DFT results

* F⁻ production by DEA to gas-phase GeF(NH₂)₃ with Ge(NH₂)₃ as the neutral fragment: CCSD(T)//ωB97X-D3(BJ) (remark: not checked against measurements) thermochemical reaction threshold ΔE(0 K) 2.37 eV
* alpha-Al2O3 [R-3c], P on O's site, charge -1, no free-carrier scattering, 1e20 defects/cm³, averaged over directions: HSE06 (partly with r2SCAN force constants) + T-matrix and Boltzmann transport (remark: the same calculation in r2SCAN missed its lab check on dopants that give free carriers; the defect's scattering is probably a little low) phonon thermal conductivity degradation (T = 300 K) 26 %, thermal resistivity increment ΔW (300 K) 9.3 m K/kW
* InGaZnO₄ in the amorphous state, O atom (bonded to 2 Ga and 1 Zn; 2.63 Å from the defect) at an O vacancy holding two H (charge 0; as two H on metals; the missing O was bonded to 2 Ga and 1 Zn; nearest metals Ga at 1.7 Å, Ga at 1.9 Å, Zn at 2.0 Å, Zn at 3.8 Å and In at 3.9 Å): LAK on r2SCAN geometries (remark: such values missed their lab check; a learned potential made the glass) ¹⁷O quadrupolar coupling constant C_Q 3.18 MHz
* a free-standing (110) film of 4 cation layers cut from rutile (P42/mnm) TiO2, 2×1 cell, with 2 × (O added as a peroxide) on each face per 38 Å² cell: PBEsol on r2SCAN+rVV10 geometries (remark: not checked against measurements; these methods wrongly put other TiO2 phases below rutile) relative energy (bulk P42/mnm rutile plus free O₂ at 0 K taken as zero) 342.8 meV per cation
* bare W(110), (cyclopentadienyl)tris(dimethylamido)hafnium adsorbed on a full inhibitor layer of 1,2,4-triazole (bound by triazole → C2H3N3*; 2.7 per nm²), less one molecule per cell,, 1.48 nm² cell: transition-state theory on r2SCAN+rVV10 (remark: not checked against measurements; with estimated vibrations) activation energy of non-dissociative desorption at 250 °C (Arrhenius) 2.53 eV, log₁₀ of the Arrhenius prefactor for desorption of the intact molecule, in s⁻¹, at 250 °C 24.0, log10 k_des (k_des in s⁻¹) for desorption of the intact molecule at 150 °C -6.1, log10 k_des (k_des in s⁻¹) for desorption of the intact molecule at 250 °C -0.3, log10 k_des (k_des in s⁻¹) for desorption of the intact molecule at 350 °C 3.6
* one F atom on free-standing monolayer 1H-MoS2 with O in place of one S of the upper face: HSE06-D3(BJ) on r2SCAN+rVV10 geometries (remark: r2SCAN+rVV10 missed the one such barrier measured; the atom probably desorbs more easily than it passes; partly strain, at r2SCAN+rVV10's lattice constant) barrier to pass through the sheet from where it lands (from above) 3.29 eV, barrier to pass through the sheet from where it lands (from below) 3.27 eV
* gaseous ZrCl4(OMe2)⁻, doublet, anion of: tetrachloro(dimethyl ether)zirconium: ωB97X-D3(BJ) shortest central atom–ligand distance d(Zr–Cl) 2.452 angstrom, longest Zr(center)–Cl(ligand) distance 2.457 angstrom, Zr–O distance 2.407 angstrom, minimum Cl-Zr-Cl angle 94 °, largest angle subtended at Zr by two Cl atoms 124 °, minimum Cl-Zr-O angle 79 °
* gas-phase reaction WCl5 + SiH3OSiOSiH3 → W(SiCl(OSiH3)2)Cl4, second reactant: a molecular model of a twofold Si, which is a silylene; surface modeled: silica: PW6B95-D3(BJ)//ωB97X-D3(BJ) (remark: not checked against measurements; the new group bends back onto the metal, which a surface may not allow; strong spin-orbit coupling is left out; the bond is only partly broken in the product) 298 K reaction enthalpy -188.7 kJ mol⁻¹
* amorphous SiO₂ surface bearing 4.1 OH groups per nm², reaction O-H* + ZnEt2 → O-ZnEt* + C2H6 (ZnEt2 = diethylzinc) at a full inhibitor layer of (dimethylamino)trimethylsilane (bound by SiMe3(NMe2) + H* → SiC3H9* + C2H7N; 2.8 per nm²), less one molecule per cell,, 10 Pa gas pressure, 1.45 nm² cell: transition-state theory on rev-vdW-DF2//r2SCAN+rVV10 (remark: not checked against measurements; one patch of a glass that a learned potential made; the slab has a lower form; with estimated vibrations) Arrhenius activation energy Ea with the adsorbed state as initial state, T = 250 °C 0.84 eV, log10[k(250 °C)/s⁻¹] for the adsorbed precursor state reacting 4.0, log10 of the rate constant of the reverse reaction in s⁻¹ at 250 °C -3.9, Arrhenius activation energy for desorption of the gaseous product at 250 °C 0.25 eV, log10 k in s⁻¹ for the product desorption step at 250 °C 12.1, log10 of the fraction of impinging molecules that react at 250 °C -8.0
* RuH(PF₃)₃ adsorbed on CsCl-type RuSi(110) with Ru/Si termination: rev-vdW-DF2 minimum adsorbate–surface Ru–Si distance 2.52 angstrom, shortest Ru(adsorbate)–Ru(surface) bond length 2.98 angstrom, minimum adsorbate–surface H–Ru distance 1.77 angstrom, longest Ru–P bond in the adsorbed species 2.23 angstrom, longest F–P bond in the adsorbed species 1.59 angstrom, Ru–H bond length in the adsorbate 1.84 angstrom
* Rh atom inserted into amorphous W₆₄B₂₀N₁₆, relaxed from the largest voids, site-averaged: PBEsol on r2SCAN geometries (remark: the same calculation in r2SCAN missed its lab check; a learned potential made the glass; single hops understate the barrier to diffusion) minimum migration energy for one hop 1.84 eV, transition-state solution energy for the easiest hop, relative to bulk rhodium 1.94 eV
* rupture of the silicon–carbon bond of the low-k organosilicate model compound Si(CH₃)₃-CH₃ by the HF₂⁻ anion in an aqueous medium, microsolvated by 3 additional H2O, c(etchant) = 1 mol/L, direct path without an adduct: B3LYP-D4/C-PCM (remark: this method missed its lab check; B3LYP-D4 and ωB97M-V disagree, so the saddle may be misplaced) ΔG(lower → upper point) at T = 25 °C using the barrier-determining pair from ωB97M-V 204.1 kJ mol⁻¹
* 5-atom Cu cluster on bare bixbyite In2O3(111), best structure from the search, no reaction with the substrate: rev-vdW-DF2 (remark: the same calculation in r2SCAN+rVV10 missed its lab check; rests on an intact structure that is metastable against reacting with the surface) energy to split into supported clusters of 3 and 2 atoms 0.74 eV
* monoclinic ZrO2 [P21/c], Cu migration by the interstitial mechanism, path: the lowest for long-range travel, charge +2: r2SCAN (remark: a rival form or path lies close; the supercell may bias an open shell's anisotropy; not checked against measurements) lowest principal value of the elastic dipole difference, saddle point minus orientation-averaged ground state (positive = expansive) -4.7 eV, ΔP2 (ΔP1 ≤ ΔP2 ≤ ΔP3), principal values of the saddle-point elastic dipole minus the orientation-averaged ground-state dipole, positive = expansive 13.8 eV, max. principal value of the migration dipole tensor, transition state minus orientational average of the ground state (> 0 for expansion) 20.9 eV
* clean Mo(110), HfCl4 adsorbed on a full inhibitor layer of 3-hexyne (bound by hexyne → C6H9* + ½ H2; 3.3 per nm²), less one molecule per cell,, simulation cell cross-section 1.54 nm²: transition-state theory on optB88-vdW//r2SCAN+rVV10 (remark: not checked against measurements; it binds more strongly between the inhibitors; with estimated vibrations) activation energy of non-dissociative desorption at 250 °C (Arrhenius) 0.53 eV, log10 k_des (k_des in s⁻¹) for desorption of the intact molecule at 150 °C 10.1, log10 k_des (k_des in s⁻¹) for desorption of the intact molecule at 250 °C 11.3, log10 k_des (k_des in s⁻¹) for desorption of the intact molecule at 350 °C 12.1
* Mn at the Σ5 (210)[001] symmetric tilt grain boundary in fcc Cu, most stable site, one solute atom per 0.86 nm²: r2SCAN smallest Mn-Cu spacing around the Mn solute 2.64 angstrom, QTAIM charge of the Mn solute 0.76 e, Hirshfeld magnetic moment on the Mn solute atom 4.12 μ_B, Voronoi volume of the Mn solute 13.9 Å^3